Relaxed structures from a DFT study of Ti on Mo's site in free-standing monolayer MoS2 (2H) under 2% biaxial compression

They can include metastable forms and reference structures, such as a clean host or a free molecule. Learned potentials proposed many of the starting structures, and made any amorphous part.

A slab (Mo35S72Ti, charge +2, net moment 2 μB), relaxed in r2SCAN+rVV10:
108
Lattice="18.6531 0 0 -9.3265 16.154 0 0 0 19" pbc="T T F"
S -0.002 1.82 7.943
S 3.11 1.795 7.928
S 6.225 1.796 7.921
S 9.326 1.795 7.918
S 12.433 1.799 7.921
S 15.554 1.789 7.93
S -1.558 4.518 7.912
S 1.564 4.512 7.915
S 4.668 4.488 7.921
S 7.775 4.489 7.921
S 10.882 4.486 7.921
S 13.985 4.487 7.921
S -3.109 7.183 7.921
S 0 7.187 7.921
S 3.113 7.186 7.92
S 6.222 7.177 7.92
S 9.326 7.176 7.921
S 12.435 7.18 7.918
S -4.66 9.865 7.92
S -1.551 9.874 7.919
S 1.556 9.871 7.919
S 4.66 9.865 7.92
S 7.773 9.867 7.92
S 10.884 9.864 7.92
S -6.197 12.547 7.915
S 6.201 12.544 7.914
S -3.098 12.558 7.92
S 0 12.56 7.919
S 3.102 12.56 7.92
S 9.326 12.563 7.928
S -7.746 15.241 7.936
S -4.638 15.247 7.915
S 4.634 15.244 7.912
S 7.749 15.245 7.942
S -1.547 15.256 7.92
S 1.551 15.254 7.921
Mo 6.227 0 9.5
Mo 9.329 0.001 9.5
Mo 12.428 0.004 9.5
Mo 1.563 2.737 9.501
Mo 4.67 2.693 9.501
Mo 7.777 2.694 9.5
Mo 10.877 2.69 9.5
Mo 13.995 2.689 9.5
Mo -1.56 2.751 9.5
Mo 0.003 5.392 9.5
Mo 3.117 5.393 9.501
Mo 6.219 5.385 9.5
Mo 9.329 5.383 9.5
Mo 12.435 5.389 9.5
Mo 15.537 5.388 9.5
Mo -1.554 8.083 9.5
Mo 1.556 8.079 9.5
Mo 4.668 8.074 9.5
Mo 7.773 8.075 9.5
Mo 10.882 8.071 9.5
Mo 13.99 8.074 9.5
Mo -6.213 10.761 9.5
Mo -3.105 10.764 9.5
Mo 0.003 10.767 9.5
Mo 3.107 10.767 9.5
Mo 6.214 10.757 9.5
Mo 9.33 10.763 9.5
Mo -7.738 13.43 9.5
Mo 7.737 13.431 9.5
Mo -4.652 13.455 9.5
Mo -1.548 13.461 9.5
Mo 1.549 13.458 9.5
Mo 4.659 13.455 9.5
Ti -9.313 16.146 9.5
Mo -6.173 16.14 9.5
Mo 6.164 16.129 9.5
S -0.002 1.82 11.058
S 3.11 1.795 11.072
S 6.226 1.796 11.08
S 9.326 1.795 11.082
S 12.433 1.799 11.079
S 15.554 1.789 11.071
S -1.559 4.518 11.088
S 1.563 4.512 11.086
S 4.668 4.488 11.08
S 7.775 4.489 11.08
S 10.882 4.486 11.079
S 13.985 4.487 11.079
S -3.109 7.184 11.079
S 0 7.187 11.08
S 3.113 7.186 11.081
S 6.222 7.177 11.081
S 9.326 7.176 11.079
S 12.435 7.18 11.082
S -4.66 9.865 11.08
S -1.552 9.874 11.081
S 1.556 9.871 11.081
S 4.66 9.865 11.081
S 7.774 9.867 11.08
S 10.884 9.864 11.08
S -6.197 12.547 11.085
S 6.201 12.544 11.086
S -3.098 12.558 11.08
S 0 12.56 11.081
S 3.102 12.56 11.08
S 9.327 12.563 11.072
S -7.747 15.241 11.065
S -4.638 15.247 11.085
S 4.634 15.244 11.088
S 7.749 15.245 11.058
S -1.547 15.256 11.08
S 1.551 15.254 11.079

A slab (Mo35S72Ti, charge +2), relaxed in r2SCAN+rVV10:
108
Lattice="18.6531 0 0 -9.3265 16.154 0 0 0 19" pbc="T T F"
S 3.098 1.791 7.929
S 6.223 1.8 7.921
S 9.327 1.796 7.918
S 12.43 1.8 7.921
S 15.555 1.791 7.929
S -1.565 4.532 7.913
S 1.564 4.532 7.913
S 4.668 4.487 7.922
S 7.772 4.489 7.922
S 10.88 4.489 7.922
S 13.984 4.487 7.922
S -3.112 7.191 7.92
S 0 7.194 7.92
S 3.112 7.19 7.92
S 6.222 7.18 7.921
S 9.326 7.174 7.919
S 12.431 7.18 7.92
S -4.657 9.864 7.916
S -1.555 9.875 7.92
S 1.555 9.875 7.92
S 4.657 9.864 7.917
S 7.767 9.864 7.922
S 10.885 9.864 7.922
S -6.209 12.547 7.929
S 6.209 12.547 7.929
S 9.326 12.546 7.916
S -3.097 12.557 7.918
S 0 12.56 7.919
S 3.096 12.557 7.918
S -7.737 15.247 7.943
S -4.627 15.24 7.918
S 4.627 15.24 7.918
S 7.737 15.247 7.943
S -1.548 15.257 7.922
S 1.548 15.257 7.922
S 0 1.83 7.969
Mo 6.227 0.008 9.5
Mo 9.326 0.004 9.5
Mo 12.425 0.008 9.5
Mo 4.658 2.686 9.5
Mo 7.777 2.693 9.5
Mo 10.876 2.693 9.5
Mo 13.995 2.685 9.5
Mo -1.561 2.765 9.499
Mo 1.561 2.765 9.5
Mo 0 5.4 9.5
Mo 3.121 5.397 9.5
Mo 6.218 5.388 9.501
Mo 9.326 5.384 9.501
Mo 12.435 5.387 9.5
Mo 15.532 5.398 9.5
Mo -1.555 8.085 9.5
Mo 1.554 8.085 9.501
Mo 4.665 8.076 9.501
Mo 7.777 8.072 9.501
Mo 10.876 8.072 9.5
Mo 13.987 8.077 9.5
Mo -6.206 10.752 9.5
Mo -3.109 10.767 9.5
Mo 0 10.769 9.501
Mo 3.108 10.767 9.501
Mo 6.205 10.752 9.501
Mo 9.326 10.76 9.5
Mo 4.646 13.45 9.5
Mo 7.778 13.442 9.5
Mo 10.875 13.442 9.499
Mo -4.647 13.45 9.5
Mo -1.548 13.459 9.5
Mo 1.547 13.459 9.5
Mo -6.162 16.129 9.5
Mo 6.162 16.129 9.5
Ti 9.328 16.096 9.498
S 0 1.829 11.029
S 3.097 1.791 11.07
S 6.223 1.8 11.08
S 9.327 1.796 11.083
S 12.43 1.8 11.08
S 15.556 1.791 11.07
S -1.565 4.531 11.087
S 1.564 4.531 11.087
S 4.668 4.487 11.078
S 7.772 4.489 11.079
S 10.881 4.489 11.079
S 13.985 4.487 11.078
S -3.112 7.19 11.081
S 0 7.194 11.081
S 3.112 7.19 11.081
S 6.222 7.18 11.081
S 9.327 7.174 11.083
S 12.431 7.18 11.08
S -4.657 9.864 11.084
S -1.555 9.875 11.081
S 1.555 9.875 11.081
S 4.657 9.864 11.084
S 7.767 9.864 11.079
S 10.885 9.864 11.079
S -6.21 12.547 11.071
S 6.209 12.547 11.071
S 9.327 12.547 11.084
S -3.097 12.558 11.083
S 0 12.561 11.082
S 3.097 12.558 11.083
S -7.738 15.248 11.056
S -4.627 15.24 11.083
S 4.627 15.241 11.082
S 7.738 15.248 11.056
S -1.548 15.257 11.079
S 1.548 15.257 11.079

A slab (Mo35S72Ti, net moment 2 μB), relaxed in r2SCAN+rVV10:
108
Lattice="18.6531 0 0 -9.3265 16.154 0 0 0 19" pbc="T T F"
S -0.005 1.817 7.933
S 3.117 1.799 7.918
S 6.223 1.795 7.924
S 9.327 1.795 7.922
S 12.435 1.796 7.924
S 15.551 1.79 7.932
S -1.556 4.513 7.917
S 1.561 4.496 7.925
S 4.666 4.491 7.923
S 7.774 4.488 7.922
S 10.881 4.487 7.923
S 13.989 4.489 7.921
S -3.109 7.185 7.922
S 0.002 7.187 7.921
S 3.11 7.183 7.92
S 6.219 7.179 7.922
S 9.327 7.179 7.923
S 12.436 7.179 7.922
S -4.659 9.869 7.923
S -1.552 9.873 7.921
S 1.553 9.871 7.921
S 4.659 9.866 7.922
S 7.774 9.87 7.924
S 10.882 9.87 7.922
S -6.195 12.549 7.916
S 6.195 12.546 7.914
S -3.101 12.562 7.921
S -0.001 12.562 7.921
S 3.1 12.559 7.922
S 9.326 12.573 7.933
S -7.754 15.24 7.933
S 4.637 15.245 7.914
S 7.752 15.244 7.949
S -4.652 15.257 7.925
S -1.55 15.255 7.92
S 1.548 15.255 7.922
Ti 0.03 0.016 9.5
Mo 3.126 0.015 9.5
Mo 9.326 0 9.5
Mo -1.55 2.738 9.5
Mo 1.575 2.698 9.5
Mo 4.667 2.694 9.5
Mo 7.775 2.694 9.5
Mo 10.881 2.692 9.5
Mo 13.991 2.695 9.5
Mo -3.113 5.391 9.5
Mo 0 5.397 9.5
Mo 3.113 5.395 9.5
Mo 6.221 5.385 9.5
Mo 9.327 5.385 9.5
Mo 12.436 5.386 9.5
Mo -4.663 8.077 9.5
Mo -1.553 8.081 9.5
Mo 1.556 8.079 9.5
Mo 4.663 8.076 9.5
Mo 7.772 8.076 9.5
Mo 10.883 8.076 9.5
Mo -6.214 10.762 9.5
Mo -3.104 10.768 9.5
Mo 0.001 10.769 9.5
Mo 3.105 10.765 9.5
Mo 6.212 10.761 9.5
Mo 9.33 10.768 9.5
Mo -7.729 13.441 9.5
Mo 7.728 13.429 9.5
Mo -4.653 13.455 9.5
Mo -1.551 13.461 9.5
Mo 1.55 13.46 9.5
Mo 4.653 13.455 9.5
Mo 6.168 16.133 9.5
Mo -3.098 16.151 9.5
Mo 3.099 16.152 9.5
S -0.005 1.817 11.066
S 3.117 1.799 11.082
S 6.223 1.795 11.076
S 9.327 1.795 11.077
S 12.435 1.796 11.076
S 15.551 1.79 11.067
S -1.556 4.513 11.083
S 1.561 4.496 11.075
S 4.666 4.491 11.076
S 7.774 4.488 11.078
S 10.881 4.487 11.077
S 13.989 4.489 11.078
S -3.109 7.184 11.077
S 0.002 7.187 11.079
S 3.11 7.183 11.079
S 6.219 7.179 11.077
S 9.327 7.179 11.077
S 12.436 7.179 11.078
S -4.659 9.869 11.077
S -1.552 9.873 11.079
S 1.553 9.871 11.078
S 4.659 9.866 11.078
S 7.774 9.87 11.076
S 10.882 9.87 11.078
S -6.195 12.549 11.083
S 6.195 12.546 11.086
S -3.101 12.562 11.079
S -0.001 12.562 11.078
S 3.1 12.559 11.078
S 9.327 12.573 11.067
S -7.754 15.24 11.067
S 4.637 15.246 11.086
S 7.752 15.244 11.051
S -4.652 15.257 11.075
S -1.55 15.255 11.08
S 1.548 15.255 11.078

A slab (Mo35S72Ti), relaxed in r2SCAN+rVV10:
108
Lattice="18.6531 0 0 -9.3265 16.154 0 0 0 19" pbc="T T F"
S 3.123 1.798 7.919
S 6.225 1.796 7.924
S 9.329 1.795 7.922
S 12.442 1.795 7.923
S 15.572 1.779 7.938
S -1.554 4.526 7.915
S 1.567 4.506 7.923
S 4.668 4.493 7.924
S 7.776 4.487 7.922
S 10.884 4.485 7.924
S 13.993 4.482 7.923
S -3.11 7.187 7.924
S 0.003 7.192 7.921
S 3.111 7.188 7.919
S 6.22 7.178 7.924
S 9.328 7.176 7.922
S 12.437 7.177 7.922
S -4.661 9.871 7.921
S -1.555 9.875 7.921
S 1.552 9.873 7.922
S 4.657 9.865 7.919
S 7.769 9.864 7.923
S 10.883 9.865 7.924
S 6.207 12.544 7.923
S -6.216 12.559 7.928
S -3.107 12.563 7.922
S -0.003 12.563 7.921
S 3.099 12.555 7.92
S 9.331 12.55 7.918
S -7.76 15.25 7.903
S 4.63 15.236 7.915
S -4.658 15.257 7.928
S -1.553 15.255 7.921
S 1.547 15.254 7.924
S 0.004 1.825 7.959
S 7.749 15.238 7.959
Mo 3.122 0.02 9.5
Mo 6.226 -0.001 9.5
Mo 9.325 0 9.5
Mo 12.428 0 9.5
Mo 1.577 2.711 9.5
Mo 4.67 2.696 9.5
Mo 7.778 2.694 9.5
Mo 10.886 2.689 9.5
Mo 14.003 2.684 9.5
Mo -1.536 2.758 9.5
Mo -3.113 5.391 9.5
Mo 0.003 5.403 9.5
Mo 3.117 5.402 9.5
Mo 6.223 5.384 9.5
Mo 9.329 5.383 9.5
Mo 12.441 5.382 9.5
Mo -4.665 8.078 9.5
Mo -1.553 8.084 9.5
Mo 1.557 8.081 9.5
Mo 4.662 8.078 9.5
Mo 7.775 8.072 9.5
Mo 10.882 8.071 9.5
Mo -6.213 10.762 9.5
Mo -3.108 10.769 9.5
Mo -0.002 10.77 9.5
Mo 3.106 10.765 9.5
Mo 6.207 10.753 9.5
Mo 9.326 10.761 9.5
Mo 4.649 13.449 9.5
Mo 7.768 13.433 9.5
Mo 10.869 13.439 9.5
Mo -4.658 13.459 9.5
Mo -1.553 13.461 9.5
Mo 1.549 13.456 9.5
Ti -9.238 16.103 9.5
Mo 6.17 16.105 9.5
S 0.004 1.825 11.041
S 7.749 15.238 11.042
S 3.123 1.798 11.082
S 6.225 1.796 11.077
S 9.33 1.795 11.078
S 12.442 1.795 11.077
S 15.572 1.779 11.062
S -1.554 4.526 11.085
S 1.566 4.506 11.077
S 4.668 4.493 11.077
S 7.776 4.487 11.078
S 10.884 4.485 11.076
S 13.993 4.482 11.077
S -3.11 7.187 11.077
S 0.003 7.192 11.08
S 3.111 7.188 11.082
S 6.22 7.178 11.077
S 9.328 7.176 11.078
S 12.437 7.177 11.078
S -4.661 9.871 11.079
S -1.555 9.875 11.079
S 1.552 9.873 11.078
S 4.657 9.866 11.081
S 7.769 9.865 11.077
S 10.883 9.865 11.076
S 6.207 12.544 11.077
S 9.331 12.55 11.082
S -6.216 12.559 11.072
S -3.107 12.563 11.078
S -0.003 12.563 11.079
S 3.099 12.555 11.08
S -7.76 15.25 11.097
S 4.63 15.236 11.085
S -4.658 15.257 11.072
S -1.553 15.255 11.079
S 1.548 15.254 11.077

A slab (Mo35S72Ti, charge +1, net moment 3 μB), relaxed in r2SCAN+rVV10:
108
Lattice="18.6531 0 0 -9.3265 16.154 0 0 0 19" pbc="T T F"
S 0 1.821 7.939
S 3.106 1.793 7.929
S 6.222 1.797 7.921
S 9.327 1.797 7.92
S 12.431 1.798 7.922
S 15.547 1.793 7.929
S -1.56 4.513 7.915
S 1.56 4.513 7.915
S 4.668 4.49 7.921
S 7.774 4.488 7.922
S 10.88 4.488 7.922
S 13.985 4.49 7.921
S -3.111 7.185 7.921
S 0 7.188 7.921
S 3.112 7.185 7.921
S 6.219 7.179 7.92
S 9.327 7.178 7.922
S 12.434 7.179 7.92
S -4.66 9.867 7.921
S -1.553 9.873 7.92
S 1.554 9.873 7.92
S 4.66 9.867 7.921
S 7.773 9.867 7.922
S 10.881 9.867 7.922
S -6.198 12.546 7.915
S 6.199 12.547 7.915
S -3.101 12.56 7.921
S 0.001 12.563 7.92
S 3.102 12.56 7.922
S 9.327 12.567 7.929
S -7.749 15.243 7.94
S -4.637 15.248 7.915
S 4.639 15.249 7.915
S 7.75 15.244 7.94
S -1.548 15.256 7.921
S 1.549 15.256 7.921
Ti 0 0 9.5
Mo 6.227 0.001 9.5
Mo 9.327 0.002 9.5
Mo 12.427 0.001 9.5
Mo -1.562 2.74 9.5
Mo 1.562 2.74 9.5
Mo 4.666 2.694 9.5
Mo 7.775 2.693 9.5
Mo 10.878 2.693 9.5
Mo 13.987 2.694 9.5
Mo -3.114 5.392 9.5
Mo 0 5.394 9.5
Mo 3.114 5.392 9.5
Mo 6.219 5.387 9.5
Mo 9.326 5.385 9.5
Mo 12.434 5.387 9.5
Mo -1.556 8.081 9.5
Mo 1.556 8.081 9.5
Mo 4.665 8.076 9.5
Mo 7.771 8.074 9.5
Mo 10.882 8.074 9.5
Mo 13.988 8.076 9.5
Mo -6.214 10.761 9.5
Mo -3.105 10.766 9.499
Mo 0 10.769 9.5
Mo 3.106 10.766 9.5
Mo 6.215 10.761 9.5
Mo 9.327 10.766 9.5
Mo -7.735 13.431 9.5
Mo 7.736 13.431 9.5
Mo -4.655 13.457 9.5
Mo -1.549 13.46 9.5
Mo 1.551 13.461 9.5
Mo 4.656 13.458 9.5
Mo -6.172 16.137 9.5
Mo 6.173 16.137 9.5
S 0 1.821 11.061
S 3.106 1.794 11.07
S 6.222 1.798 11.078
S 9.326 1.797 11.079
S 12.431 1.798 11.078
S 15.547 1.794 11.071
S -1.56 4.513 11.085
S 1.56 4.513 11.085
S 4.668 4.489 11.078
S 7.773 4.488 11.078
S 10.879 4.488 11.078
S 13.985 4.49 11.078
S -3.111 7.185 11.078
S 0 7.188 11.078
S 3.112 7.185 11.078
S 6.219 7.179 11.079
S 9.327 7.178 11.078
S 12.434 7.179 11.079
S -4.66 9.867 11.078
S -1.553 9.873 11.079
S 1.553 9.873 11.079
S 4.66 9.867 11.079
S 7.772 9.867 11.078
S 10.881 9.867 11.078
S -6.198 12.547 11.085
S 6.199 12.547 11.085
S -3.101 12.56 11.078
S 0.001 12.563 11.079
S 3.102 12.56 11.078
S 9.327 12.567 11.071
S -7.749 15.244 11.061
S -4.638 15.249 11.085
S 4.639 15.249 11.085
S 7.75 15.244 11.061
S -1.548 15.256 11.079
S 1.549 15.256 11.079

A slab (Mo35S72Ti, charge +1, net moment 1 μB), relaxed in r2SCAN+rVV10:
108
Lattice="18.6531 0 0 -9.3265 16.154 0 0 0 19" pbc="T T F"
S 0.002 1.82 7.945
S 3.107 1.792 7.929
S 6.223 1.797 7.921
S 9.328 1.796 7.92
S 12.432 1.797 7.923
S 15.547 1.793 7.93
S -1.56 4.514 7.917
S 1.561 4.515 7.915
S 4.668 4.49 7.92
S 7.775 4.487 7.921
S 10.88 4.488 7.922
S 13.986 4.489 7.922
S -3.111 7.185 7.921
S 0.001 7.189 7.921
S 3.112 7.185 7.92
S 6.22 7.179 7.92
S 9.327 7.177 7.922
S 12.434 7.178 7.92
S -4.659 9.866 7.921
S -1.552 9.872 7.92
S 1.554 9.873 7.92
S 4.66 9.867 7.921
S 7.772 9.866 7.922
S 10.881 9.866 7.923
S -6.196 12.544 7.916
S 6.198 12.545 7.917
S -3.1 12.559 7.921
S 0.002 12.562 7.92
S 3.102 12.559 7.922
S 9.329 12.567 7.93
S -7.747 15.242 7.944
S -4.634 15.247 7.915
S 4.638 15.248 7.918
S 7.751 15.243 7.946
S -1.546 15.255 7.921
S 1.549 15.255 7.922
Mo 6.229 0 9.499
Mo 9.327 0.002 9.5
Mo 12.425 0.001 9.501
Mo -1.563 2.739 9.501
Mo 1.563 2.742 9.5
Mo 4.666 2.694 9.499
Mo 7.776 2.692 9.499
Mo 10.879 2.693 9.5
Mo 13.989 2.692 9.501
Mo -3.115 5.393 9.5
Mo 0.001 5.396 9.5
Mo 3.116 5.392 9.499
Mo 6.22 5.386 9.499
Mo 9.327 5.384 9.5
Mo 12.434 5.386 9.5
Mo -1.555 8.081 9.5
Mo 1.557 8.081 9.499
Mo 4.665 8.076 9.499
Mo 7.772 8.074 9.5
Mo 10.883 8.073 9.5
Mo 13.988 8.075 9.5
Mo -6.213 10.759 9.5
Mo -3.104 10.765 9.499
Mo 0.001 10.769 9.5
Mo 3.106 10.765 9.5
Mo 6.215 10.758 9.501
Mo 9.326 10.766 9.501
Mo -7.733 13.428 9.501
Mo 7.735 13.43 9.502
Mo -4.653 13.456 9.5
Mo -1.548 13.46 9.5
Mo 1.551 13.46 9.5
Mo 4.654 13.455 9.502
Mo -6.168 16.137 9.5
Mo 6.173 16.138 9.503
Ti -9.321 16.151 9.504
S 0.002 1.822 11.058
S 3.108 1.792 11.07
S 6.222 1.798 11.077
S 9.327 1.796 11.079
S 12.431 1.797 11.079
S 15.548 1.794 11.073
S -1.559 4.514 11.084
S 1.562 4.515 11.084
S 4.668 4.49 11.077
S 7.774 4.487 11.077
S 10.879 4.488 11.078
S 13.986 4.49 11.079
S -3.111 7.185 11.079
S 0.001 7.189 11.078
S 3.112 7.185 11.078
S 6.219 7.178 11.079
S 9.327 7.177 11.078
S 12.434 7.178 11.08
S -4.658 9.866 11.079
S -1.552 9.872 11.079
S 1.553 9.872 11.079
S 4.66 9.865 11.079
S 7.772 9.865 11.079
S 10.881 9.866 11.078
S -6.195 12.544 11.085
S 6.197 12.544 11.085
S -3.099 12.559 11.078
S 0.001 12.562 11.08
S 3.101 12.558 11.08
S 9.329 12.566 11.073
S -7.744 15.241 11.059
S -4.634 15.247 11.084
S 4.637 15.248 11.085
S 7.75 15.242 11.06
S -1.547 15.255 11.079
S 1.548 15.255 11.079

A slab (Mo35S72Ti, charge +1, net moment 3 μB), relaxed in HSE06:
108
Lattice="18.5239 0 0 -9.262 16.0422 0 0 0 19" pbc="T T F"
S 0 1.812 7.947
S 3.086 1.781 7.94
S 6.18 1.785 7.929
S 9.263 1.784 7.929
S 12.345 1.785 7.93
S 15.439 1.781 7.941
S -1.549 4.485 7.92
S 1.549 4.485 7.919
S 4.636 4.459 7.929
S 7.721 4.457 7.93
S 10.804 4.457 7.931
S 13.889 4.459 7.93
S -3.09 7.135 7.93
S 0 7.139 7.93
S 3.09 7.136 7.929
S 6.176 7.129 7.928
S 9.262 7.128 7.93
S 12.348 7.129 7.928
S -4.627 9.798 7.93
S -1.542 9.804 7.929
S 1.543 9.804 7.929
S 4.628 9.798 7.929
S 7.718 9.798 7.929
S 10.806 9.798 7.929
S -6.152 12.458 7.92
S -3.079 12.472 7.93
S 0 12.476 7.929
S 3.08 12.473 7.931
S 6.152 12.458 7.92
S 9.263 12.479 7.94
S -7.692 15.136 7.947
S -4.603 15.141 7.919
S 4.604 15.141 7.921
S 7.692 15.136 7.948
S -1.537 15.15 7.93
S 1.538 15.15 7.93
Ti 0.001 0 9.5
Mo 6.183 0 9.499
Mo 9.262 0.003 9.5
Mo 12.341 0 9.501
Mo -1.552 2.731 9.5
Mo 1.553 2.731 9.499
Mo 4.637 2.677 9.499
Mo 7.722 2.674 9.499
Mo 10.803 2.674 9.5
Mo 13.888 2.677 9.501
Mo 6.177 5.35 9.499
Mo 9.262 5.347 9.5
Mo 12.348 5.35 9.5
Mo -3.092 5.354 9.5
Mo 0 5.356 9.5
Mo 3.092 5.354 9.499
Mo -1.545 8.025 9.5
Mo 1.546 8.026 9.5
Mo 4.634 8.019 9.499
Mo 7.717 8.018 9.499
Mo 10.807 8.018 9.5
Mo 13.891 8.019 9.5
Mo -6.17 10.687 9.5
Mo -3.084 10.691 9.5
Mo 0 10.695 9.5
Mo 3.085 10.691 9.5
Mo 6.171 10.687 9.5
Mo 9.262 10.688 9.499
Mo -7.673 13.332 9.499
Mo 7.674 13.332 9.5
Mo -4.623 13.364 9.5
Mo -1.539 13.367 9.5
Mo 1.539 13.367 9.5
Mo 4.623 13.364 9.5
Mo -6.12 16.021 9.499
Mo 6.121 16.021 9.501
S 0.001 1.812 11.052
S 3.086 1.781 11.058
S 6.18 1.785 11.07
S 9.262 1.784 11.071
S 12.344 1.785 11.071
S 15.439 1.781 11.06
S -1.549 4.485 11.08
S 1.55 4.485 11.079
S 4.636 4.459 11.069
S 7.72 4.457 11.069
S 10.804 4.457 11.069
S 13.889 4.459 11.071
S -3.09 7.136 11.07
S 0.001 7.139 11.069
S 3.091 7.135 11.069
S 6.176 7.129 11.071
S 9.262 7.128 11.069
S 12.348 7.129 11.071
S -4.627 9.798 11.07
S -1.542 9.804 11.071
S 1.543 9.804 11.071
S 4.628 9.798 11.07
S 7.718 9.798 11.07
S 10.806 9.798 11.07
S -6.152 12.458 11.08
S -3.079 12.472 11.069
S 0 12.475 11.071
S 3.079 12.472 11.07
S 6.153 12.458 11.08
S 9.263 12.479 11.059
S -7.692 15.136 11.052
S -4.603 15.141 11.079
S 4.603 15.141 11.081
S 7.693 15.135 11.053
S -1.537 15.15 11.07
S 1.537 15.15 11.071

A slab (Mo35S72Ti, charge +1, net moment 1 μB), relaxed in HSE06:
108
Lattice="18.5239 0 0 -9.262 16.0422 0 0 0 19" pbc="T T F"
S 3.087 1.779 7.94
S 6.18 1.785 7.93
S 9.263 1.784 7.928
S 12.345 1.785 7.93
S 15.439 1.782 7.939
S -1.549 4.486 7.922
S 1.55 4.487 7.921
S 4.636 4.46 7.929
S 7.721 4.457 7.93
S 10.804 4.457 7.93
S 13.889 4.459 7.93
S -3.09 7.136 7.929
S 0.001 7.14 7.93
S 3.091 7.136 7.929
S 6.177 7.129 7.929
S 9.263 7.128 7.93
S 12.348 7.129 7.929
S -4.626 9.797 7.929
S -1.542 9.804 7.929
S 1.542 9.804 7.929
S 4.627 9.798 7.929
S 7.718 9.797 7.929
S 10.806 9.798 7.93
S -6.15 12.456 7.921
S -3.078 12.472 7.93
S 0.001 12.476 7.929
S 3.078 12.472 7.93
S 6.151 12.456 7.921
S 9.265 12.479 7.94
S -7.69 15.134 7.95
S -4.601 15.14 7.92
S 4.602 15.141 7.922
S -1.536 15.15 7.929
S 1.537 15.15 7.929
S 0.002 1.813 7.951
S 7.692 15.134 7.951
Mo 6.185 0 9.5
Mo 9.262 0.003 9.5
Mo 12.339 0.001 9.5
Mo -1.555 2.729 9.5
Mo 1.553 2.731 9.5
Mo 4.636 2.677 9.5
Mo 7.722 2.674 9.5
Mo 10.803 2.674 9.5
Mo 13.889 2.676 9.5
Mo 6.177 5.349 9.5
Mo 9.262 5.347 9.5
Mo 12.348 5.349 9.5
Mo -3.093 5.356 9.5
Mo 0.001 5.359 9.5
Mo 3.094 5.356 9.5
Mo -1.545 8.025 9.5
Mo 1.546 8.026 9.5
Mo 4.633 8.02 9.5
Mo 7.718 8.018 9.5
Mo 10.807 8.018 9.5
Mo 13.891 8.02 9.5
Mo -6.169 10.686 9.5
Mo -3.083 10.691 9.5
Mo 0 10.695 9.5
Mo 3.084 10.691 9.5
Mo 6.171 10.685 9.5
Mo 9.261 10.689 9.5
Mo -7.672 13.328 9.5
Mo 7.673 13.332 9.5
Mo -4.622 13.363 9.5
Mo -1.538 13.367 9.5
Mo 1.539 13.367 9.5
Mo 4.621 13.362 9.5
Ti -9.258 16.039 9.5
Mo -6.116 16.022 9.5
Mo 6.122 16.024 9.5
S 0.002 1.813 11.049
S 7.692 15.134 11.049
S 3.087 1.78 11.06
S 6.18 1.786 11.069
S 9.262 1.784 11.071
S 12.344 1.785 11.07
S 15.439 1.782 11.061
S -1.549 4.486 11.078
S 1.55 4.487 11.079
S 4.636 4.46 11.07
S 7.72 4.457 11.069
S 10.804 4.457 11.069
S 13.889 4.459 11.07
S -3.09 7.136 11.07
S 0.001 7.14 11.07
S 3.091 7.136 11.07
S 6.176 7.129 11.071
S 9.262 7.128 11.069
S 12.348 7.128 11.071
S -4.626 9.797 11.07
S -1.542 9.804 11.071
S 1.542 9.804 11.071
S 4.627 9.797 11.07
S 7.718 9.797 11.071
S 10.806 9.798 11.07
S -6.15 12.456 11.08
S -3.078 12.472 11.069
S 0.001 12.475 11.071
S 3.078 12.471 11.07
S 6.151 12.456 11.079
S 9.264 12.479 11.06
S -7.69 15.134 11.05
S -4.6 15.14 11.08
S 4.602 15.141 11.078
S -1.536 15.15 11.07
S 1.537 15.15 11.07
